Simulation summary

transition-state theory on rev-vdW-DF2//r2SCAN+rVV10 gives MoOF4 adsorbed on model SiOCH: methylated a-SiO2, 2.8 Si-CH3 nm⁻², 1.4 OH nm⁻² (surface cell area 1.45 nm²) (remark: not checked against measurements; one patch of a glass that a learned potential made; the slab may have a lower form) a Arrhenius activation energy of molecular desorption (250 °C) of 0.59 eV, a log10 of the rate constant of molecular desorption in s⁻¹ (150 °C) of 10.0, a log10 of the rate constant of molecular desorption in s⁻¹ (250 °C) of 11.3, a log10 of the rate constant of molecular desorption in s⁻¹ (350 °C) of 12.2 and a log10 of the rate constant of molecular desorption in s⁻¹ (450 °C) of 12.9.

transition-state theory on ωB97M-V//r2SCAN+rVV10 predicts that tetrakis(dimethylamido)molybdenum adsorbed on amorphous Si3N4 with 4.3 NH2 and 4.3 NH per nm² (1.16 nm² cell) (remark: not checked against measurements; one patch of a glass that a learned potential made; the reference surface relaxed to a lower form; the slab has a lower form) has a Arrhenius activation energy of molecular desorption (250 °C) of 0.85 eV, a log10 of the rate constant of molecular desorption in s⁻¹ (150 °C) of 8.5, a log10 of the rate constant of molecular desorption in s⁻¹ (250 °C) of 10.4, a log10 of the rate constant of molecular desorption in s⁻¹ (350 °C) of 11.7 and a log10 of the rate constant of molecular desorption in s⁻¹ (450 °C) of 12.6.

transition-state theory on optB88-vdW//r2SCAN+rVV10 predicts that (1-ethyl-1,4-cyclohexadiene)(ethylbenzene)ruthenium adsorbed on a full inhibitor layer of 3-hexyne (bound by hexyne → C6H9* + ½ H2; 3.2 per nm²) on clean Ru(0001) surface (surface cell area 1.57 nm²) (remark: not checked against measurements; with estimated vibrations) has a Arrhenius activation energy of molecular desorption (250 °C) of 0.85 eV, a log10 of the rate constant of molecular desorption in s⁻¹ (150 °C) of 8.9, a log10 of the rate constant of molecular desorption in s⁻¹ (250 °C) of 10.9 and a log10 of the rate constant of molecular desorption in s⁻¹ (350 °C) of 12.2.

transition-state theory on optB88-vdW//r2SCAN+rVV10 gives SiH2Cl2 adsorbed on amorphous Al2O3 with 7.2 OH per nm² (1.11 nm² cell) (remark: not checked against measurements; includes a surface proton's move; one patch of a glass that a learned potential made; the slab has a lower form) a Arrhenius activation energy of molecular desorption (250 °C) of 0.93 eV, a log10 of the rate constant of molecular desorption in s⁻¹ (150 °C) of 6.4, a log10 of the rate constant of molecular desorption in s⁻¹ (250 °C) of 8.5, a log10 of the rate constant of molecular desorption in s⁻¹ (350 °C) of 9.9 and a log10 of the rate constant of molecular desorption in s⁻¹ (450 °C) of 11.0.

transition-state theory on r2SCAN+rVV10 predicts that (cyclopentadienyl)trimethoxohafnium adsorbed on clean TiN(100) (surface cell area 1.16 nm²) (remark: not checked against measurements; crowded by its periodic images) has a Arrhenius activation energy of molecular desorption (250 °C) of 3.32 eV, a log10 of the prefactor of molecular desorption in s⁻¹ (250 °C) of 22.9, a log10 of the rate constant of molecular desorption in s⁻¹ (150 °C) of -16.7, a log10 of the rate constant of molecular desorption in s⁻¹ (250 °C) of -9.1, a log10 of the rate constant of molecular desorption in s⁻¹ (350 °C) of -4.0 and a log10 of the rate constant of molecular desorption in s⁻¹ (450 °C) of -0.3.

transition-state theory on rev-vdW-DF2//r2SCAN+rVV10 predicts that MoCl5 adsorbed on a full inhibitor layer of CF3COOH (bound by CF3COOH → C2OF3* + O* + ½ H2; 3.9 per nm²), less one molecule per cell, on bare Mo(110) (1.54 nm² cell) (remark: not checked against measurements; the inhibitors move aside, over an unknown barrier; with estimated vibrations) has a Arrhenius activation energy of molecular desorption (400 °C) of 1.64 eV, a log10 of the rate constant of molecular desorption in s⁻¹ (250 °C) of 2.3, a log10 of the rate constant of molecular desorption in s⁻¹ (400 °C) of 5.8 and a log10 of the rate constant of molecular desorption in s⁻¹ (550 °C) of 8.0.

transition-state theory on rev-vdW-DF2//r2SCAN+rVV10 predicts that (1-ethyl-1,4-cyclohexadiene)(ethylbenzene)ruthenium adsorbed on a-TiO2 slab with 4.1 surface OH per nm² (surface cell area 1.46 nm²) (remark: not checked against measurements; crowded by its periodic images; one patch of a glass that a learned potential made) has a Arrhenius activation energy of molecular desorption (250 °C) of 1.10 eV, a log10 of the rate constant of molecular desorption in s⁻¹ (150 °C) of 5.1, a log10 of the rate constant of molecular desorption in s⁻¹ (250 °C) of 7.7, a log10 of the rate constant of molecular desorption in s⁻¹ (350 °C) of 9.4 and a log10 of the rate constant of molecular desorption in s⁻¹ (450 °C) of 10.6.

transition-state theory on rev-vdW-DF2//r2SCAN+rVV10 predicts that MoO2Cl2 adsorbed on a full inhibitor layer of bis(dimethylamino)dimethylsilane (bound by SiMe2(NMe2)2 → SiC4H12N* + C2H6N*; 1.3 per nm²) on clean W(110) surface (surface cell area 1.48 nm²) (remark: not checked against measurements; with estimated vibrations) has a Arrhenius activation energy of molecular desorption (400 °C) of 2.79 eV, a log10 of the rate constant of molecular desorption in s⁻¹ (250 °C) of -8.9, a log10 of the rate constant of molecular desorption in s⁻¹ (400 °C) of -2.9 and a log10 of the rate constant of molecular desorption in s⁻¹ (550 °C) of 0.9.

transition-state theory on optB88-vdW//r2SCAN+rVV10 gives HfCl4 adsorbed on a full inhibitor layer of (dimethylamino)trimethylsilane (bound by SiMe3(NMe2) → SiC5H14N* + ½ H2; 2.0 per nm²), less one molecule per cell, on clean Cu(100) surface (surface cell area 1.01 nm²) (remark: not checked against measurements; with estimated vibrations) a Arrhenius activation energy of molecular desorption (250 °C) of 1.42 eV, a log10 of the rate constant of molecular desorption in s⁻¹ (150 °C) of -0.3, a log10 of the rate constant of molecular desorption in s⁻¹ (250 °C) of 3.0 and a log10 of the rate constant of molecular desorption in s⁻¹ (350 °C) of 5.2.

transition-state theory on r2SCAN+rVV10 gives H2 adsorbed on a full inhibitor layer of acetylacetone (enol) (bound by Hacac + OH* → C5H7O2* + H2O; 3.1 per nm²) on a-Ta2O5 slab with 4.7 surface OH per nm² (surface cell area 1.27 nm²) (remark: this method missed its lab check on layers' densities and losses; one patch of a glass that a learned potential made; the slab has a lower form) a Arrhenius activation energy of molecular desorption (250 °C) of 0.00 eV, a log10 of the prefactor of molecular desorption in s⁻¹ (250 °C) of 12.5, a log10 of the rate constant of molecular desorption in s⁻¹ (150 °C) of 12.5, a log10 of the rate constant of molecular desorption in s⁻¹ (250 °C) of 12.5, a log10 of the rate constant of molecular desorption in s⁻¹ (350 °C) of 12.5 and a log10 of the rate constant of molecular desorption in s⁻¹ (450 °C) of 12.5.

transition-state theory on optB88-vdW//r2SCAN+rVV10 predicts that HfI4 adsorbed on a full inhibitor layer of ethanol (bound by EtOH + OH* → C2H5O* + H2O; 5.9 per nm²) on a-HfO2 slab with 6.7 surface OH per nm² (surface cell area 1.19 nm²) (remark: not checked against measurements; one patch of a glass that a learned potential made; with estimated vibrations) has a Arrhenius activation energy of molecular desorption (250 °C) of 0.80 eV, a log10 of the rate constant of molecular desorption in s⁻¹ (150 °C) of 8.2, a log10 of the rate constant of molecular desorption in s⁻¹ (250 °C) of 10.1 and a log10 of the rate constant of molecular desorption in s⁻¹ (350 °C) of 11.3.